Simulation summary

| Crystal | Symmetry | System | observed | Functional | Remark | Result |
|---|---|---|---|---|---|---|
| orthorhombic CdPb2Pd3Y3 | Amm2 | - | - | r²SCAN | - | mean atomic volume 22.3 Å³/atom |
| tetragonal AlGaSe2 | I4/mcm | +1% biaxial strain in the (001) plane | - | HSE | - | mean atomic volume 24.1 Å³/atom |
| monoclinic InN8Sc6Y | C2/m | - | - | SevenNet-0 (machine-learned potential) | - | mean atomic volume 12.1 Å³/atom |
| KTaO3 | Pm-3m | - | electron mass = 0.8 m_e (perovskite, density-of-states, Seebeck coefficient) | LDA (VWN) | - | electron effective mass 0.38 m₀ |
| monoclinic CCl3F3Si | C2/m | at 6 GPa | - | rVV10 | without LO-TO splitting | ω_max(Γ) 1168 cm-1 |
| MnIn2 | P4/mmm | - | - | optPBE-vdW | - | speed of sound (longitudinal, polycrystalline) 3.823 km s⁻¹; vt (polycrystal) 2.230 km s⁻¹; Debye temperature ΘD from the average sound velocity 263.6 K |
| trigonal Pt7Rh2 | P-31m | - | - | HSE | - | E_f 0.00 eV/atom |
| Fe10CoPd | C2/m | +2% uniaxial strain along [010] | - | HSE | - | computed electronic band gap 0.00 eV |
| orthorhombic Mn3P4 | Immm | - | - | LDA | doubtful: it includes the strain energy of another functional's geometry | E_f 0.00 eV/atom |
| monoclinic C6H11F6N2P | P2_1/c | at 2 GPa | - | LDA | - | electron effective mass 3.46 m₀ |
| tetragonal Co3CrLa2P4 | P-4m2 | - | - | LDA+SOC | - | net magnetic moment μ 0.22 μB per atom |
| tetragonal CdPt2Sc | P4/mmm | on the lattice of ScPt2Zn | - | GGA-PBEsol | - | density of states N(E) averaged over approximately EF ± 0.2 eV 0.265 states/eV per atom; mean carrier speed at the Fermi energy 7.608 10⁵ m/s; G_Hill 54.00 GPa; modulus of elasticity (Hill average) 150.6 GPa; second-order elastic constant C11 267.3 GPa; second-order elastic constant C12 257.8 GPa |
| Ta5AlC2 | P-6m2 | - | - | PET-OMAD-S (machine-learned potential) | without LO-TO splitting | ω_max(Γ) 679 cm-1 |
| rhombohedral As5In6P | R3 | - | - | PET-MAD-S 1.6 (machine-learned potential) | - | G_Hill 26.64 GPa; modulus of elasticity (Hill average) 69.25 GPa; second-order elastic constant C11 95.32 GPa; second-order elastic constant C12 43.47 GPa; second-order elastic constant C13 31.71 GPa; second-order elastic constant C33 114.2 GPa |
| tetragonal Co6PdPt | P4/mmm | +3.6% uniaxial strain along [110], other dimensions held | - | r²SCAN-L | - | net magnetic moment μ 1.44 μB per atom |
| trigonal LaLuSc2Se6 | P3m1 | -4.5% uniaxial strain along [1-100] | - | GGA-PBEsol | - | average lateral strain 3.099 % |
| rhombohedral AgBr6CuIr | R3 | - | - | r²SCAN+D3(BJ) | - | mean atomic volume 25.1 Å³/atom |
| Nb2VNi | Ama2 | +1.6% uniaxial strain along [010] | - | r²SCAN | - | longest V bond length in the first coordination shell 3.076 Å; average lateral strain -0.504 % |
| monoclinic Al5Cu4Ir | C2/m | - | - | GGA-PBEsol | - | computed electronic band gap 0.00 eV |
| NiRhPdGa | F-43m | +1% biaxial strain in the (001) plane | - | GGA-PBEsol | - | mL (most magnetic element) 0.075 μB; energy relative to the unstrained structure 0.765 meV atom⁻¹; average in-plane stress (σxx + σyy)/2 (tensile > 0) 1.012 GPa |
| cubic CoCuIrTi | F-43m | - | - | GGA-PBEsol | doubtful | spin polarisation in the vicinity of the Fermi level -43.59 % |
| CoMn3 | P4/nmm | - | - | GGA-PBEsol | doubtful | E_f 0.01 eV/atom |
| rhombohedral Sc2SeTe2 | R3m | +2.4% biaxial strain in the (0001) plane, other dimensions held | - | rev-vdW-DF2 | - | electron effective mass 0.60 m₀ |
| monoclinic CuHgScTe3 | Cm | - | - | TASK | - | computed electronic band gap 1.13 eV |
| tetragonal AgAl4Co3 | P4/mmm | - | - | r²SCAN | - | density 6.533 g/cm³; average nearest-neighbor distance 2.484 Å; a-axis length 2.809 Å; lattice parameter c 12.65 Å; average Ag-site bond length (14 nearest neighbors) 2.924 Å |
| SnReMoS6 | P3m1 | - | - | SOGGA | - | net magnetic moment μ 0.08 μB per atom |
| orthorhombic Co2OS | Pmmn | on the lattice of Mg2OS | - | GGA-PBEsol | - | average nearest-neighbor distance 1.986 Å; mean first-shell distance at the Co site 2.111 Å |
| rhombohedral MnO6Pb2Pt | R-3 | - | - | HSE | - | computed electronic band gap 0.00 eV |
| orthorhombic Cu2GeSSe2 | Cmc2_1 | - | - | HSE | - | computed electronic band gap 1.01 eV |
| rhombohedral OTl2 | R-3m | - | - | rev-vdW-DF2 | doubtful | electron effective mass 0.16 m₀ |
| orthorhombic CaIn4Pd | Cmcm | - | - | r²SCAN | - | a-axis length 4.509 Å; unit cell dimension b 16.73 Å; lattice parameter c 7.547 Å; density 7.068 g/cm³; average nearest-neighbor distance 2.859 Å |
| monoclinic HfNbS4 | P2/m | - | - | MN12-SX | - | computed electronic band gap 0.00 eV |